Calculated properties

formula, system, method, E⊥(P) at t = 100.95 fs [eV]
bare InP(110), "recoil ejection of P from the surface, kick along the outward normal to the P atom, which has 3 P-In bonds to the surface and lies 0.01 Å below the highest atom, 1.47 nm² cell at 0 K, one trajectory after a recoil of 6.791 eV", r²SCAN molecular dynamics, 0.69